Simulation summary

Task: estimate the RPA@r2SCAN result for ordered YSc₀.₅Ga₀.₅N₂ [Fmmm, no. 69].
Answer: formation enthalpy -1.41 eV atom⁻¹

Task: estimate the DFT-PBEsol result for MoRh₈ [I4/mmm, no. 139].
Answer: formation enthalpy -0.13 eV atom⁻¹

Task: estimate the DFT-PBEsol result for UPdAl [P6̄2m, no. 189].
Answer: formation enthalpy -0.28 eV atom⁻¹

Q: What does DFT (LDA) give for β-lead dioxide [P4₂/mnm, no. 136]?
A: The formation enthalpy is -1.19 eV atom⁻¹.
Measurements on it find a formation enthalpy of -276.65 kJ/mol (298 K).

Task: estimate the DFT-r2SCAN result for Rb₄HfS₄ [I4̄2m, no. 121].
Answer: formation enthalpy -1.51 eV atom⁻¹

Q: What does LAK give for Hf₆InGaN [F4̄3m, no. 216] (remark: doubtful: it includes the strain energy of another functional's geometry)?
A: The formation enthalpy is -0.48 eV atom⁻¹.

Task: estimate the DFT-r2SCAN result for FeGaAl [I4mm].
Answer: formation enthalpy -0.11 eV atom⁻¹

Task: estimate the DFT-r2SCAN result for cubic SnTiO3 [Pm-3m] (started as Pm-3m) (remark: doubtful: it includes the strain energy of another functional's geometry).
Answer: formation enthalpy -2.33 eV atom⁻¹